DFT results

Compound & Method & Result \\
\hline
recoiling indium atom in +2.3%-strained AlAs & PBEsol & E$_f$(FP) 5.16 eV; defect-pair relaxation volume V$_{rel}$ -0.00746 Å³ \\
Tl primary knock-on atom in InSb & PBEsol & E$_f$(FP) 2.28 eV \\